With SevenNet-l3i5 (machine-learned potential), we obtain for AlCr₄GeC₂ (space group P6̄m2) a shear modulus (Hill average) of 46.89 GPa, a Young's modulus (Hill average) of 127.2 GPa, an elastic constant C11 of 212.0 GPa, an elastic constant C12 of 111.7 GPa, an elastic constant C13 of 108.1 GPa and an elastic constant C33 of 254.4 GPa.

With r2SCAN, we obtain for AgTl₂KH₄ (space group Imm2) a hole mass (harmonic mean over directions) of 0.475 m_e and a median energy of the optical transitions of 3.790 eV.

With HISS, we obtain for the (10-10) surface of NiSn (space group P6/mmm) (10.6 Å film) a work function of 4.6 eV.

With PBEsol, we obtain for a neutral vacancy on the Ca sublattice in Co₄LaCaP₄ (space group P4/mmm) (40-atom cell, μi = μi(pure element)) a formation energy of 3.1 eV.